Calculations on 4-layer GaSe with AbbA BccB CbbC AccA stacking (stacking order: bottom → top, anions: uppercase) with LDA (remark: not checked against measurements; the LDA lacks long-range dispersion) yield an interlayer binding energy per unit area per interface of 8.85 meV Å⁻².
With optB86b-vdW, we obtain for a bilayer of BiTeBr (Te-Bi-Br from the bottom) on BiTeBr (Br-Bi-Te from the bottom) sliding from AcB CbA to AcB AcB stacking (stacking order: bottom → top, anions: uppercase) (remark: not checked against measurements; sensitive to the choice of valence shells) an interlayer binding energy (in AcB AcB stacking) of 19.99 meV/Å², a sliding barrier (out of AcB AcB stacking) of 35.77 meV per unit cell, a sliding barrier per area (out of AcB AcB stacking) of 2.270 meV/Å², a sliding barrier (out of AcB CbA stacking) of 15.11 meV per unit cell and a peak interlayer shear stress (out of AcB AcB stacking) of 448 MPa.
With rev-vdW-DF2, we obtain for 5-layer MoS$_2$ with AbA BcB AbA BaB AcA stacking (stacking order: bottom → top, anions: uppercase) (remark: not checked against measurements; this method probably binds layers somewhat too strongly) an interlayer binding energy per unit area per interface of 22.68 meV Å⁻².
With rev-vdW-DF2, we obtain for the HfSe$_2$ monolayer supported on a polar α-In$_2$Se$_3$-like Al$_2$Se$_3$ monolayer (1×1 stacked on 1×1, lattice mismatch accommodated by straining the polar layer, polarized away from HfSe$_2$ with its sixfold-coordinated side in contact) (remark: not checked against measurements; sensitive to the choice of valence shells) an interlayer binding energy per unit area of 19.02 meV Å⁻² and a perpendicular distance between facing atomic planes of neighbouring layers of 3.090 Å.